Computed values

AgInGa (space group Ima2, no. 46) | HSE06 (remark: doubtful: it includes the strain energy of another functional's geometry) | energy of formation 0.03 eV/atom
Ti3AgN (space group P63/mmc, no. 194) | PBEsol | energy of formation -0.80 eV/atom
VMnCd (space group I4mm, no. 107) | HSE06 | energy of formation 0.70 eV/atom
LaLuIr4B4N2 (space group Cmmm, no. 65) | LDA (remark: doubtful: it includes the strain energy of another functional's geometry) | energy of formation -0.98 eV/atom
HgBiP (space group P3m1, no. 156) | PET-OMAD-S (machine-learned potential) | energy of formation 0.09 eV/atom
Ca3Zn3BiSb2H3 (space group R3) | PET-OMat-S (machine-learned potential) | energy of formation -0.48 eV/atom
Au3AgCu2 (space group P4/mmm, no. 123) | SG4 | energy of formation -0.06 eV/atom
HfPtZn (space group Cmcm, no. 63) | LDA | energy of formation -0.84 eV/atom
Sc4CN (space group P2/m) | LDA (remark: doubtful: it includes the strain energy of another functional's geometry) | energy of formation -1.02 eV/atom
CdZn2STe2 (space group C222, no. 21) | PET-OMAD-S (machine-learned potential) | energy of formation -0.34 eV/atom
Sb4SeTe5 (space group R-3m) | rVV10 | energy of formation -0.15 eV/atom
Na3LuBr6 (space group R3, no. 146) | PET-MAD-S 1.6+D3(BJ) (machine-learned potential) | energy of formation -2.09 eV/atom
ZrTiC (space group Pmmn) | PET-MAD-S 1.6 (machine-learned potential) | energy of formation -0.74 eV/atom
Pb2ZrTiO6 (space group Cm, no. 8) | SCAN (remark: doubtful: it includes the strain energy of another functional's geometry) | energy of formation -2.65 eV/atom
HgZnS2 (space group Pmn21) | SevenNet-l3i5 (machine-learned potential) | energy of formation -0.46 eV/atom
Rb2Pt3Se4 (space group Fmmm, no. 69) | PET-OMat-S (machine-learned potential) | energy of formation -0.68 eV/atom
ZnCdAl4O8 (space group C2/m) | r²SCAN+D3(BJ) | energy of formation -2.66 eV/atom
HfTiHg (space group P4/nmm, no. 129) | MS2 (remark: doubtful: it includes the strain energy of another functional's geometry) | energy of formation -0.06 eV/atom
MgSn2S3 (space group I4/mmm, no. 139) | PBEsol | energy of formation -0.76 eV/atom
A15 Mo3Ge (space group Pm-3n) | PBEsol | energy of formation -0.21 eV/atom; vs observed: formation enthalpy -21 kJ/mol
KTlTe2 (space group I4/mcm, no. 140) | PET-OMAD-S+D3(BJ) (machine-learned potential) | energy of formation -0.50 eV/atom
ZrNb2Mn (space group Immm) | MACE-MPA-0 (machine-learned potential) | energy of formation -0.03 eV/atom
ZrSnS3Te (space group P3m1, no. 156) | SCAN+rVV10 | energy of formation -1.00 eV/atom
SrPtAs (space group P63/mmc, no. 194) | OFR2 (remark: doubtful: it includes the strain energy of another functional's geometry) | energy of formation -1.07 eV/atom
B2 CoFe (space group Pm-3m, no. 221) | PBEsol | energy of formation -0.03 eV/atom
ScAgGa2 (space group P4/mmm, no. 123) | PBEsol | energy of formation -0.44 eV/atom
Au2MgSiO4 (space group C2/m) | TM | energy of formation -1.71 eV/atom
AuRhS2 (space group R-3m, no. 166) | RPA@r²SCAN | energy of formation -0.47 eV/atom
BeHgSi2P4 (space group I-4, no. 82) | PBEsol | energy of formation -0.22 eV/atom
PbLu2O4 (space group Cmcm, no. 63) | r²SCAN+rVV10 | energy of formation -3.07 eV/atom
LaScAl2 (space group Fm-3m) | TPSS | energy of formation -0.35 eV/atom
SO2 (space group Aea2, no. 41) | RPA@r²SCAN | energy of formation -1.12 eV/atom